Relaxed structures from a DFT study of these cases:
- C on O's site with added H near the interface of amorphous Al2O3 on amorphous In3GaZn2O8
- C on O's site near the interface of amorphous Al2O3 on amorphous In3GaZn2O8

They can include metastable forms and reference structures, such as a clean host or a free molecule. Learned potentials proposed many of the starting structures, and made any amorphous part.

A periodic cell (Al52CGa10HIn30O157Zn20, charge +5), relaxed in HSE06:
271
Lattice="11 0 0 0 11 0 0 0 26.1985" pbc="T T T"
O 0.358 10.141 0.191
In 8.358 3.488 0.326
O 7.549 9.373 0.276
Zn 3.573 0.299 0.628
In 2.62 3.677 0.563
Zn 6.816 0.099 0.706
O 5.629 7.085 0.666
Ga 5.765 5.198 1.046
O 6.014 3.142 1.127
In 10.967 6.258 1.129
In 3.558 7.496 1.095
O 1.385 7.82 1.148
In 9.422 9.212 1.075
O 9.249 5.127 1.236
Zn 0.053 2.248 1.502
O 3.873 5.181 1.473
O 3.324 9.69 1.7
O 3.454 1.908 1.798
O 9.199 2.3 1.802
Zn 1.394 9.823 1.927
O 1.419 3.404 2.381
O 9.46 7.55 2.479
O 5.925 10.932 2.506
O 0.865 0.733 2.663
In 5.436 1.981 2.676
O 8.925 10.479 2.676
O 6.5 5.496 2.829
Zn 8.45 5.782 2.866
O 4.191 7.448 3.165
Ga 2.368 1.772 3.341
Zn 4.009 4.746 3.344
O 0.769 6.401 3.401
Zn 8.827 2.667 3.608
In 4.257 9.676 3.562
Ga 10.399 10.989 3.611
O 0.398 9.375 3.72
Ga 10.538 7.692 3.934
O 7.104 1.906 4.031
In 0.68 4.413 4.045
O 4.506 3.117 4.159
In 7.313 10.684 4.177
O 3.43 0.47 4.317
O 9.558 4.411 4.257
Zn 2.625 7.039 4.277
In 6.077 6.992 4.286
O 2.682 5.193 4.736
O 5.925 9.119 4.743
O 9.987 1.357 4.79
O 1.66 2.691 4.913
O 8.098 6.818 5
O 3.096 8.599 5.349
Zn 1.27 9.117 5.527
O 8.843 10.067 5.576
In 5.758 2.48 5.697
O 10.845 7.731 5.802
Zn 0.645 1.465 5.875
In 8.522 4.898 6.025
O 6.752 0.736 6.247
O 5.232 6.639 6.185
Zn 3.323 0.436 6.264
O 6.62 4.183 6.346
In 2.711 4.024 6.402
O 1.44 10.721 6.493
In 8.902 0.966 6.643
In 8.686 8.268 6.615
In 4.769 8.516 6.776
O 3.789 2.293 6.898
O 0.737 4.474 7.037
Zn 0.167 6.317 7.15
O 8.983 3.101 7.208
Zn 5.627 5.302 7.544
O 9.193 6.319 7.502
O 4.296 10.386 7.6
O 10.868 1.29 7.653
O 6.868 8.781 7.741
O 3.784 4.814 8.097
Ga 0.487 10.563 8.09
In 6.314 10.945 8.113
O 10.073 9.379 8.316
In 10.881 3.211 8.588
O 8.262 0.645 8.66
O 5.858 1.964 8.808
O 1.277 6.929 8.827
In 7.699 2.924 8.892
In 3.892 2.805 8.993
O 4.333 8.036 9.039
O 6.733 4.834 9.216
Zn 3.307 6.363 9.223
Zn 8.517 5.768 9.25
O 1.558 10.452 9.534
O 1.793 3.231 9.719
In 6.426 8.227 9.745
O 9.396 4.124 9.77
In 3.615 10.019 9.759
C 0.51 7.089 9.861
Ga 10.065 8.477 9.937
O 5.905 10.251 10.129
O 8.446 7.521 10.158
O 3.693 1.073 10.298
Zn 1.389 1.205 10.432
O 10.523 1.783 10.373
In 9.049 0.393 10.586
Zn 5.851 1.256 10.743
O 0.547 6.351 10.85
O 4.545 3.331 10.942
O 7.714 1.994 11.016
O 3.364 5.965 11.119
O 6.105 6.677 11.176
In 6.021 4.62 11.324
In 1.803 4.629 11.374
O 9.841 9.655 11.426
In 9.428 3.167 11.744
O 3.51 9.438 11.87
Ga 3.571 2.103 12.018
Zn 7.948 6.817 12.017
In 4.412 7.509 12.146
O 1.932 1.337 12.269
O 7.933 4.767 12.307
O 0.105 4.133 12.44
O 5.094 1.323 12.773
O 6.038 8.69 12.759
Zn 5.285 10.394 12.992
O 2.951 3.696 13.09
O 9.893 1.478 13.194
Ga 9.955 9.034 13.269
O 8.63 7.779 13.446
Ga 0.692 1.307 13.613
O 5.676 4.183 13.624
O 0.56 8.159 13.642
In 2.333 9.263 13.562
H 2.295 3.353 13.753
O 3.444 7.255 13.927
Al 7.613 4.424 14.082
Zn 3.854 5.176 14.105
Ga 5.826 2.341 14.185
Al 0.076 4.251 14.198
O 7.621 2.648 14.374
O 1.241 10.8 14.458
O 9.43 4.709 14.646
In 7.061 8.644 14.59
O 6.334 10.625 14.64
O 0.955 2.788 14.67
O 1.247 5.428 14.681
O 9.448 10.024 14.76
Al 0.743 7.062 15.057
In 8.994 1.179 15.167
O 7.239 5.753 15.249
O 3.112 9.383 15.507
O 5.18 1.767 15.822
O 10.143 7.282 15.811
O 4.037 5.799 15.925
Al 8.944 5.969 15.858
Al 3.662 7.667 15.901
O 5.612 7.733 15.911
Al 1.832 10.471 16.192
Al 6.046 0.211 16.262
O 2.876 3.555 16.309
O 1.937 7.104 16.318
Al 9.744 9.013 16.256
Al 5.77 5.916 16.398
Al 1.2 2.641 16.529
Al 2.192 5.236 16.524
O 8.039 8.607 16.55
O 10.292 2.111 16.564
O 7.731 0.522 16.73
O 2.01 1.101 16.773
Al 4.424 2.993 16.947
O 0.293 9.69 16.866
O 0.494 4.294 17.039
O 5.734 4.223 17.145
O 5.455 9.931 17.329
O 8.84 5.096 17.359
Al 9.755 3.553 17.477
Al 6.525 8.355 17.459
O 3.913 7.796 17.84
O 8.018 2.884 17.9
O 6.66 6.461 17.91
Al 7.258 4.463 18.079
O 2.587 10.228 18.09
O 2.448 5.337 18.311
Al 7.892 1.226 18.35
O 4.183 2.024 18.376
Al 4.103 9.444 18.352
Al 2.508 1.103 18.628
Al 0.822 9.597 18.609
O 1.371 2.554 18.681
Al 2.697 6.97 18.846
Al 1.079 4.387 19.031
O 6.452 0.602 19.168
O 1.327 8.006 19.152
O 6.807 8.596 19.207
O 10.145 9.083 19.217
O 9.336 0.853 19.312
O 10.167 3.487 19.254
O 0.818 0.195 19.498
Al 10.881 1.837 19.526
O -0.001 5.741 19.484
Al 7.218 6.856 19.651
O 7.501 4.789 19.832
Al 5.044 1.564 19.897
Al 10.67 7.447 19.911
Al 9.414 5.064 20.058
O 8.914 6.842 20.055
O 4.526 9.399 20.124
Al 9.466 10.327 20.22
O 3.353 0.871 20.316
Al 6.373 10.022 20.297
O 3.445 6.78 20.444
O 1.868 4.285 20.812
O 5.939 6.433 20.834
O 5.886 2.884 20.882
O 7.974 10.213 21.066
O 0.472 1.89 21.233
Al 4.805 7.784 21.226
Al 6.111 4.689 21.267
Al 0.961 0.17 21.396
O 5.553 0.413 21.393
Al 3.793 10.514 21.447
Al 2.955 5.497 21.538
O 2.101 9.829 21.547
O 0.158 7.438 21.63
O 10.427 10.377 21.677
O 9.764 4.694 21.764
O 6.144 8.807 21.928
Al 1.415 3.09 22.029
Al 6.43 1.77 22.201
O 4.37 4.602 22.169
Al 1.725 8.138 22.359
Al 0.175 5.766 22.555
O 3.639 8.214 22.558
Al 7.579 9.478 22.613
O 8.125 2.146 22.704
O 1.944 6.295 22.733
O 7.155 4.774 22.795
O 2.808 2.388 22.93
Al 8.713 3.873 22.921
O 0.728 4.039 23.294
O 3.962 10.871 23.281
O 0.986 0.416 23.392
O 9.014 8.831 23.432
Al 10.474 9.956 23.363
Al 4.147 3.413 23.468
O 7.052 10.913 23.637
O 5.593 2.381 23.655
Al 2.633 0.853 23.809
O 0.768 8.803 23.866
O 10.247 5.988 24.035
Al 8.323 1.139 24.197
Al 6.588 5.68 24.226
O 5.048 6.379 24.171
Al 4.141 7.822 24.179
Al 5.387 10.689 24.3
Al 9.333 7.375 24.433
O 9.791 0.228 24.512
O 9.288 3.59 24.587
O 7.63 7.022 24.821
O 5.38 9.007 24.82
Al 0.016 4.017 24.879
Al 0.472 0.664 25.236
O 4.04 3.385 25.261
O 2.846 8.029 25.352
O 2.296 0.717 25.492
Al 5.723 2.571 25.547
O 7.482 1.725 25.648
O 6.622 4.54 25.589
Al 1.078 8.504 25.615
O 5.21 0.694 25.78
O 0.314 2.366 25.766
Al 6.562 8.092 25.781
O 10.258 7.832 25.898
O 0.997 4.883 26.112

A periodic cell (Al52CGa10HIn30O157Zn20, charge +5), relaxed in HSE06:
271
Lattice="11 0 0 0 11 0 0 0 26.1985" pbc="T T T"
O 0.326 10.073 0.214
O 7.563 9.383 0.262
In 8.325 3.499 0.392
Zn 3.603 0.24 0.636
In 2.635 3.64 0.633
Zn 6.875 0.124 0.694
O 5.582 7.109 0.674
O 6.03 3.147 1.129
Ga 5.755 5.217 1.074
In 3.515 7.464 1.123
O 1.355 7.767 1.146
In 9.429 9.147 1.06
In 10.96 6.2 1.173
O 9.21 5.136 1.263
O 3.863 5.164 1.501
Zn 0.092 2.236 1.599
O 3.315 9.64 1.714
O 3.427 1.86 1.77
O 9.23 2.289 1.808
Zn 1.396 9.807 1.947
O 1.45 3.407 2.487
O 9.502 7.526 2.467
O 5.924 10.902 2.455
In 5.435 1.935 2.632
O 8.926 10.45 2.637
O 0.889 0.709 2.687
O 6.504 5.493 2.819
Zn 8.455 5.769 2.932
O 4.145 7.396 3.191
Ga 2.414 1.769 3.396
Zn 3.908 4.686 3.378
O 0.774 6.339 3.453
Zn 8.823 2.625 3.621
In 4.227 9.617 3.588
Ga 10.391 10.959 3.585
O 0.407 9.353 3.717
Ga 10.564 7.665 3.94
O 7.089 1.864 4.008
O 4.45 3.023 4.079
In 7.295 10.637 4.133
In 0.667 4.375 4.221
O 3.431 0.411 4.331
O 9.529 4.371 4.261
In 6.048 6.958 4.283
Zn 2.627 6.953 4.362
O 5.921 9.08 4.706
O 9.96 1.305 4.773
O 2.693 5.116 4.85
O 1.659 2.603 4.992
O 8.088 6.773 4.955
O 3.084 8.545 5.381
Zn 1.269 9.101 5.528
O 8.801 10.005 5.53
In 5.738 2.45 5.649
O 10.823 7.737 5.806
Zn 0.613 1.351 5.879
In 8.496 4.865 6.021
O 6.727 0.691 6.24
O 5.233 6.611 6.184
Zn 3.337 0.43 6.29
O 6.593 4.152 6.326
O 1.475 10.673 6.53
In 8.843 0.881 6.622
In 2.609 3.925 6.554
In 8.633 8.231 6.587
O 3.908 2.28 6.823
O 0.585 4.506 6.815
In 4.714 8.452 6.826
O 8.952 3.05 7.18
Zn 0.111 6.34 7.169
Zn 5.569 5.246 7.525
O 9.129 6.308 7.487
O 10.725 1.134 7.597
O 4.28 10.343 7.628
O 6.821 8.727 7.742
Ga 0.46 10.484 8.09
In 6.301 10.886 8.114
O 3.751 4.803 8.153
O 10.034 9.297 8.27
In 10.817 3.134 8.444
O 8.229 0.596 8.689
O 5.871 1.913 8.825
O 1.808 2.736 8.919
In 7.695 2.879 8.877
O 1.149 6.742 8.941
In 3.922 2.731 8.954
O 4.267 7.958 9.052
O 6.717 4.785 9.209
Zn 8.483 5.74 9.235
Zn 3.224 6.267 9.349
O 1.53 10.374 9.54
O 9.406 4.114 9.715
In 6.347 8.141 9.744
In 3.591 9.982 9.775
C 0.368 7.036 9.929
Ga 9.951 8.441 9.902
O 5.895 10.173 10.142
Zn 1.418 1.246 10.239
O 8.351 7.473 10.174
O 3.773 1.034 10.309
O 10.521 1.804 10.336
In 9.059 0.418 10.609
Zn 5.862 1.169 10.724
O 4.445 3.414 10.917
O 7.697 2.023 11.026
O 0.378 6.444 11.017
O 6.031 6.593 11.226
In 6.068 4.516 11.296
O 3.212 6.111 11.267
O 9.766 9.627 11.392
In 9.461 3.195 11.693
O 3.599 9.469 11.902
Ga 3.565 2.128 11.972
O 1.917 1.341 12.123
Zn 7.869 6.808 12.058
In 1.68 5.222 12.223
O 7.912 4.735 12.349
In 4.432 7.479 12.285
O 0.055 4.01 12.613
O 5.092 1.284 12.732
O 6.103 8.65 12.79
Zn 5.278 10.345 12.886
O 9.897 1.371 13.133
O 2.962 3.606 13.18
Ga 9.932 9.033 13.211
Ga 0.702 1.329 13.471
O 8.649 7.743 13.467
O 0.571 8.283 13.609
In 2.367 9.385 13.573
O 5.755 3.961 13.711
H 2.259 3.215 13.789
O 3.337 7.499 13.981
Al 7.614 4.338 14.126
Ga 5.964 2.078 14.181
O 1.164 5.583 14.225
O 7.715 2.55 14.408
Al 0.063 4.213 14.455
Zn 4.07 4.515 14.495
O 1.28 10.9 14.463
O 1.047 2.724 14.634
In 7.109 8.697 14.597
O 6.343 10.704 14.61
O 9.381 4.662 14.741
O 9.433 9.993 14.746
Al 0.762 7.119 14.952
In 9.082 1.115 15.143
O 7.219 5.739 15.246
O 3.1 9.448 15.597
Al 8.927 6.018 15.839
O 10.18 7.289 15.772
Al 3.641 7.706 15.835
O 5.25 1.739 15.881
O 4.069 5.842 15.874
O 5.632 7.776 15.913
O 3.021 3.6 16.228
O 1.922 7.014 16.242
Al 9.781 9.007 16.24
Al 1.837 10.539 16.192
Al 6.101 0.192 16.293
Al 5.789 5.974 16.39
O 10.346 2.137 16.549
Al 1.237 2.642 16.469
O 0.546 4.374 16.511
Al 2.272 5.257 16.577
O 8.078 8.581 16.555
O 7.797 0.492 16.739
O 2.076 1.151 16.804
O 0.305 9.738 16.862
Al 4.522 2.971 16.979
O 5.748 4.266 17.152
O 5.484 9.923 17.345
Al 9.732 3.585 17.385
O 8.877 5.162 17.371
Al 6.556 8.368 17.466
O 8.032 2.926 17.842
O 3.873 7.786 17.825
O 6.673 6.487 17.915
Al 7.279 4.52 18.07
O 2.601 10.274 18.137
Al 7.908 1.267 18.329
O 2.412 5.325 18.341
Al 4.096 9.439 18.325
O 4.194 2.091 18.427
O 1.397 2.669 18.611
Al 0.847 9.65 18.611
Al 2.531 1.151 18.652
Al 2.692 6.981 18.878
O 6.458 0.657 19.133
O 10.23 3.557 19.134
O 1.331 8.037 19.128
Al 1.146 4.405 19.242
O 6.825 8.616 19.214
O 10.171 9.143 19.223
O 9.348 0.92 19.305
O 0.838 0.279 19.468
Al 10.894 1.89 19.479
O 0.051 5.778 19.494
Al 7.233 6.881 19.663
O 7.527 4.825 19.822
Al 5.072 1.615 19.936
Al 10.684 7.495 19.901
Al 9.433 5.095 20.002
O 8.944 6.87 20.015
O 4.528 9.422 20.109
Al 9.47 10.387 20.211
O 3.354 0.935 20.343
Al 6.374 10.061 20.276
O 3.438 6.781 20.471
O 5.95 6.461 20.845
O 5.923 2.925 20.917
O 1.899 4.307 20.912
O 7.975 10.26 21.042
O 0.493 1.96 21.188
Al 4.813 7.817 21.239
Al 6.147 4.718 21.312
Al 0.972 0.231 21.401
O 5.58 0.46 21.367
Al 3.801 10.553 21.427
O 2.102 9.867 21.525
Al 2.974 5.547 21.639
O 0.161 7.487 21.618
O 9.846 4.642 21.661
O 10.431 10.439 21.663
O 6.137 8.864 21.927
Al 1.392 3.103 22.113
Al 6.498 1.797 22.239
O 4.386 4.629 22.218
Al 1.711 8.183 22.368
Al 0.116 5.795 22.532
O 3.619 8.217 22.562
Al 7.564 9.565 22.607
O 8.171 2.277 22.728
O 7.199 4.858 22.823
O 1.881 6.319 22.779
O 2.799 2.419 22.99
Al 8.826 4.067 23.009
O 3.993 10.901 23.243
Al 10.449 9.985 23.344
O 0.997 0.48 23.351
O 0.674 4.05 23.365
O 8.984 8.886 23.419
Al 4.16 3.425 23.505
O 7.069 0.031 23.595
O 5.607 2.407 23.67
Al 2.649 0.839 23.808
O 9.875 5.941 23.783
O 0.756 8.85 23.861
Al 8.41 1.291 24.213
O 5.016 6.41 24.166
Al 4.128 7.863 24.197
Al 6.562 5.724 24.251
Al 5.412 10.746 24.288
Al 9.24 7.4 24.397
O 9.82 0.26 24.513
O 9.35 3.467 24.662
O 7.565 7.082 24.847
O 5.369 9.059 24.815
Al 0.087 3.785 24.979
Al 0.511 0.565 25.269
O 4.036 3.379 25.292
O 2.821 8.021 25.356
O 2.323 0.51 25.462
Al 5.727 2.578 25.561
O 6.615 4.574 25.602
Al 1.056 8.464 25.614
O 7.492 1.742 25.67
O 5.22 0.715 25.78
O 10.265 7.747 25.824
Al 6.517 8.137 25.813
O 0.45 2.248 25.85
O 0.965 4.805 26.145

A periodic cell (Al52CGa10HIn30O157Zn20, charge +4, net moment 1 μB), relaxed in HSE06:
271
Lattice="11 0 0 0 11 0 0 0 26.1985" pbc="T T T"
In 8.168 3.493 0.238
O 0.346 10.231 0.172
O 7.522 9.492 0.273
In 2.563 3.747 0.562
Zn 6.814 0.231 0.732
Zn 3.524 0.405 0.677
O 5.559 7.243 0.71
Ga 5.74 5.349 1.041
O 5.925 3.143 1.057
O 9.556 4.856 1.106
In 3.457 7.491 1.068
In 9.396 9.264 1.077
In 0.003 6.362 1.216
O 1.337 7.959 1.197
Zn 10.693 3.046 1.379
O 3.862 5.248 1.453
O 9.017 2.213 1.646
O 3.396 9.702 1.559
O 3.358 1.999 1.924
Zn 1.459 9.864 1.884
O 9.42 7.458 2.304
O 1.214 3.541 2.445
O 5.902 0.107 2.471
Zn 8.594 5.495 2.667
O 6.668 5.611 2.706
In 5.382 2.162 2.759
O 9 10.387 2.784
O 0.978 0.477 2.857
Ga 1.989 1.966 3.186
O 3.816 7.436 3.203
In 4.626 9.482 3.215
Zn 4.031 5.129 3.414
Zn 8.921 2.534 3.522
O 0.541 6.44 3.567
Ga 10.449 10.894 3.786
O 7.15 1.903 3.962
Ga 10.204 7.703 3.982
O 0.313 9.223 4.027
O 9.496 4.359 4.057
O 4.743 3.514 4.216
O 6.332 8.846 4.162
In 7.379 10.669 4.227
Zn 2.262 7.109 4.283
In 0.627 4.469 4.429
In 6.643 6.815 4.481
O 3.521 10.71 4.501
O 10.001 1.379 4.722
O 2.635 5.261 4.829
O 1.795 2.588 4.913
O 8.78 7.188 5.074
Zn 1.89 9.915 5.077
In 6.354 2.786 5.649
O 6.94 4.896 5.617
O 8.884 10.046 5.748
Zn 4.432 0.416 6.009
O 2.674 8.219 6.008
O 6.448 0.413 6.052
In 8.961 4.799 6.105
In 3.209 3.83 6.158
O 5.388 6.858 6.156
Zn 1.147 1.666 6.521
O 0.011 4.707 6.483
O 0.573 7.522 6.517
In 9.204 0.937 6.625
O 4.543 2.287 6.6
O 1.125 10.706 6.635
O 8.138 2.843 6.818
C 1.773 7.827 6.928
In 8.684 8.346 6.954
Zn 5.939 5.349 7.266
In 4.749 8.336 7.278
O 10.66 1.835 7.679
O 2.143 2.878 7.739
O 9.028 6.354 7.664
H 2.235 7.143 7.667
O 4.381 10.319 7.685
Zn 10.99 6.088 7.842
O 4.206 4.718 8.015
Ga 0.84 9.613 8.024
O 6.884 8.671 8.082
In 6.45 10.856 8.14
O 8.379 0.496 8.536
O 10.093 9.141 8.514
In 3.984 2.525 8.698
O 5.959 1.756 8.947
In 7.809 2.768 8.917
O 6.769 4.737 8.951
In 0.405 2.974 9.184
O 4.151 8 9.259
Zn 8.474 5.563 9.373
O 0.451 6.865 9.642
O 9.466 3.87 9.712
O 1.703 9.61 9.67
Zn 2.278 7.571 9.915
In 3.89 10.093 9.878
O 3.226 1.051 10.019
In 4.792 5.185 10.022
Ga 10.132 8.092 10.077
O 6.004 10.256 10.239
In 6.62 8.283 10.269
In 9.239 0.164 10.372
O 8.511 7.231 10.424
O 10.856 1.349 10.479
O 1.876 3.59 10.477
Zn 1.451 0.361 10.692
O 4.613 3.243 10.671
O 7.946 1.737 10.947
Zn 5.966 1.721 10.973
O 3.077 6.28 11.133
O 5.934 6.483 11.141
O 9.929 9.447 11.398
Ga 3.101 2.518 11.603
In 9.242 2.978 11.965
In 1.627 5.028 12.023
O 3.634 9.46 11.96
Zn 7.925 6.339 12.197
In 4.448 7.436 12.344
O 2.091 1.123 12.361
O 10.809 4.128 12.481
O 7.906 4.509 12.585
O 6.214 8.616 12.555
O 5.198 1.276 12.678
Zn 5.409 10.377 12.796
O 3.029 3.816 12.919
O 10.008 1.393 13.283
Ga 9.93 8.938 13.254
O 8.628 7.636 13.424
Ga 0.827 1.377 13.642
O 0.616 8.269 13.595
In 2.416 9.45 13.661
O 3.375 7.535 14.015
O 1.059 5.563 14.116
Ga 5.863 2.071 14.196
Al 10.957 4.215 14.24
O 5.686 3.906 14.256
Al 7.509 4.213 14.296
O 7.692 2.394 14.391
Zn 3.829 4.38 14.49
In 7.095 8.533 14.555
O 6.276 10.448 14.624
O 1.224 10.864 14.591
O 0.898 2.829 14.748
O 9.402 9.918 14.752
Al 0.763 7.063 14.918
O 9.396 4.517 14.985
In 9.12 1.088 15.216
O 7.254 5.725 15.327
O 3.056 9.402 15.695
O 10.181 7.247 15.756
O 5.215 1.589 15.904
O 4.015 5.788 15.912
Al 8.935 5.978 15.945
Al 3.619 7.65 15.874
O 5.605 7.697 15.902
O 1.89 6.936 16.233
Al 9.75 8.95 16.248
Al 6.096 0.071 16.256
O 2.979 3.545 16.285
Al 1.793 10.504 16.286
Al 5.743 5.867 16.381
Al 1.18 2.647 16.541
O 8.062 8.471 16.569
O 10.331 2.086 16.697
Al 2.318 5.221 16.681
O 7.776 0.42 16.753
O 2.013 1.137 16.854
O 0.244 9.699 16.926
Al 4.515 2.883 16.957
O 0.586 4.346 16.988
O 5.711 4.197 17.216
Al 9.734 3.6 17.43
O 5.473 9.861 17.366
O 8.853 5.178 17.512
Al 6.521 8.296 17.463
O 8.005 2.905 17.84
O 3.832 7.779 17.841
O 6.596 6.437 17.947
Al 7.236 4.482 18.116
O 2.549 10.256 18.188
Al 7.872 1.241 18.323
Al 4.064 9.431 18.325
O 4.152 2.029 18.426
O 2.478 5.337 18.431
Al 2.484 1.14 18.682
O 1.37 2.609 18.733
Al 0.783 9.627 18.664
Al 2.666 6.998 18.913
Al 1.061 4.41 19.095
O 6.428 0.635 19.171
O 10.156 3.538 19.223
O 1.283 8.02 19.173
O 6.789 8.588 19.22
O 9.29 0.911 19.342
O 10.121 9.125 19.296
O 0.764 0.247 19.519
Al 10.842 1.885 19.51
O 10.991 5.777 19.516
Al 7.179 6.863 19.672
Al 5.008 1.572 19.927
O 7.463 4.78 19.877
Al 10.623 7.477 19.937
Al 9.384 5.089 20.027
O 8.878 6.855 20.056
O 4.496 9.417 20.122
Al 6.344 10.037 20.273
Al 9.436 10.395 20.254
O 3.295 0.91 20.379
O 3.413 6.83 20.498
O 5.826 2.902 20.914
O 1.82 4.342 20.868
O 5.901 6.453 20.856
O 7.932 10.244 21.066
O 0.419 1.954 21.243
Al 4.784 7.823 21.245
Al 6.068 4.71 21.285
Al 0.926 0.241 21.398
O 5.509 0.416 21.397
Al 3.738 10.52 21.463
Al 2.916 5.547 21.581
O 2.03 9.868 21.552
O 0.1 7.475 21.656
O 10.379 10.483 21.719
O 9.715 4.74 21.758
O 6.127 8.819 21.947
Al 1.347 3.144 22.069
Al 6.372 1.776 22.212
O 4.33 4.647 22.188
Al 1.67 8.196 22.376
Al 0.134 5.813 22.547
O 3.607 8.299 22.567
Al 7.554 9.517 22.615
O 8.065 2.186 22.684
O 7.101 4.822 22.826
O 1.906 6.368 22.758
Al 8.656 3.909 22.9
O 2.744 2.449 22.956
O 0.675 4.13 23.31
O 3.888 10.925 23.297
O 0.936 0.484 23.448
Al 10.471 10.089 23.411
Al 4.096 3.459 23.471
O 9.007 8.932 23.453
O 6.994 10.958 23.616
O 5.518 2.399 23.657
Al 2.579 0.925 23.851
O 0.728 8.874 23.861
O 10.217 6.034 24.064
Al 8.267 1.184 24.17
Al 6.567 5.79 24.231
O 4.998 6.426 24.188
Al 4.085 7.866 24.187
Al 5.328 10.719 24.288
Al 9.321 7.464 24.432
O 9.749 0.349 24.56
O 9.219 3.652 24.562
O 7.597 7.154 24.81
O 5.323 9.052 24.816
Al 10.924 4.242 24.882
Al 0.417 0.832 25.324
O 3.988 3.429 25.264
O 2.759 8.029 25.335
O 2.252 0.895 25.547
Al 5.571 2.49 25.545
O 7.356 1.751 25.571
Al 1.023 8.59 25.606
O 6.651 4.774 25.677
O 5.118 0.703 25.77
O 0.305 2.577 25.777
Al 6.524 8.206 25.805
O 10.252 7.901 25.888
O 1.04 5.054 26.109
